formula & space group & system & theory & remark & result \\
\hline
MgCdTaPd₉ & #139 & - & r²SCAN & - & volume per atom 15 Å³ per atom \\
ordered SnS₁.₂₅Se₀.₂₅Te₀.₅ & #6 & substitutional Sb impurity at the S site (site 3 of 5), 1-in-10 replacement & r2SCAN+D3(BJ) & - & N(E) within ~0.4 eV of E_F 0.227 states/eV per atom \\
RaSrHfSnO₆ & #216 & substitutional La impurity at the Ra site, 1-in-4 replacement & vdW-DF2 & doubtful: the cell's symmetry or starting geometry may have kept it from a lower structure & energy of substitution 0.0 eV \\
Ti4CoCu3 & P4mm & Cd substituting for Cu (next to 2 Co, 6 Cu and 6 Ti), 1 in 12 & HSE06 & - & energy of substitution 0.5 eV \\
CaRh6Ge3Sb & P-6m2 & neutral B interstitial, 33-atom cell, from the pure elements & r²SCAN & - & formation enthalpy 1.2 eV \\
InAl4P4As & Imm2 & - & PBEsol & doubtful & hole conductivity effective mass (directional harmonic mean) 0.327 m_0 \\
Pt₂Al₃ & #164 & (11-20) surface, 8.4 Å thick film & PBEsol & - & theoretical energy band gap 0.0 eV \\
V₃Mn₄Si & #166 & substitutional W impurity at the vanadium site (8-fold site), 1-in-12 replacement & r²SCAN & doubtful & N(E) within ~0.4 eV of E_F 0.398 states/eV per atom; spin polarization around the Fermi energy -71.12 %; total spin moment m_s of the cell 3.443 μB; maximum site-projected spin moment 1.302 μB \\